Simulation summary

With r²SCAN with independent particles and HSE06's gap, where absorption reaches 1 per μm, we obtain for orthorhombic Hg2GeO4 [No. 70] (remark: by direct transitions alone, 0.37 eV above the indirect gap) a photon energy at which the absorption coefficient reaches 1 μm⁻¹ of 2.85 eV.

Calculations on monoclinic Ga2TeSe2 [No. 9] with r²SCAN+rVV10 with independent particles and r²SCAN+rVV10's gap, where absorption reaches 1 per μm (remark: by direct transitions alone, 0.18 eV above the indirect gap) yield a photon energy at which the absorption coefficient reaches 1 μm⁻¹ of 1.73 eV.

Calculations on orthorhombic PtSrS [No. 62] (gap: HSE06, wavelength: 589, thickness: 500) with r²SCAN+rVV10 with independent particles and HSE06's gap, where absorption reaches 1 per μm (remark: by direct transitions alone, 0.06 eV above the indirect gap) yield a photon energy at which the absorption coefficient reaches 1 μm⁻¹ of 1.24 eV.

Calculations on AuCN [P6mm] with r²SCAN with independent particles and rev-vdW-DF2's gap, where absorption reaches 1 per μm (remark: by direct transitions alone, 0.38 eV above the indirect gap) yield a photon energy at which the absorption coefficient reaches 1 μm⁻¹ of 1.44 eV.